We ran r²SCAN with spin-orbit coupling on Bi14WO24 in P1 and found that its r²SCAN-calculated overall uniaxial share of spin polarisation at the conduction band edge is 70 % and its valley splitting at the valence band maximum (r2SCAN) is 0.000 meV.